| compound | system | theory | remark | ¹¹⁵In NMR quadrupolar coupling parameter C_Q [MHz] |
|---|---|---|---|---|
| a-InGaZnO4 at a low density of 5.53 g/cm³ | In atom (bonded to 5 O; 3.84 Å from the defect) at an O vacancy (charge +2; the missing O was bonded to 3 In; nearest metals In at 2.3 Å, In at 2.4 Å, In at 3.0 Å, Ga at 3.5 Å and In at 3.6 Å) | HSE06 on r2SCAN geometries | such values missed their lab check, which had only other elements; a learned potential made the glass; includes a lasting rearrangement of the glass | 183 |